According to DFT (PBEsol), In3GaSb4 (P-43m) has a bulk modulus B of 45 GPa.
According to DFT (PBE), HfSiN₂ (P4/mmm) has a bulk modulus B of 199 GPa.
According to PET-MAD-S 1.6 (machine-learned potential), TiTaCN (Cm) has a bulk modulus B of 254 GPa.
At the rigid-ion Morse (force field) level, MgCo₃O₄ (P3m1) shows a bulk modulus B of 118 GPa.
At the GFN1-xTB (tight binding) level, AlP (P6̄m2) shows a bulk modulus B of 80 GPa. Measurements on AlP (F-43m) find a bulk modulus of 95 GPa.
According to SevenNet-0+D3(BJ) (machine-learned potential), SnSiO4 (R-3m) has a bulk modulus B of 101 GPa.
At the PET-OMat-S+D3(BJ) (machine-learned potential) level, Sb4S3Te3 (C2/m) shows a bulk modulus B of 32 GPa.
According to GFN1-xTB (tight binding), LiMo3Se6 (P-3m1) (remark: doubtful: it relaxed to a cell whose proportions differ from the given one's by over 8%) has a bulk modulus B of 52 GPa.
According to PET-OMat-S (machine-learned potential), ZrTaNbVC₄ (R3m) has a bulk modulus B of 264 GPa.
At the r2SCAN meta-GGA level, Ru (Fm3̄m) shows a bulk modulus B of 334 GPa. In the lab, Ru (P63/mmc) shows a bulk modulus of 320.8 GPa (298 K, isothermal).
According to PET-OMAD-S (machine-learned potential), Mg₂HgPAs (P3m1) has a bulk modulus B of 60 GPa.
At the DFT (PBE) level, HfAl₂ (Fd3̄m) shows a bulk modulus B of 119 GPa.